Computed values

## pyrite-type PtP2(001) surface (space group Pa-3), 5.7 Å slab
DFT (PBE) results
electron affinity: 4.9 eV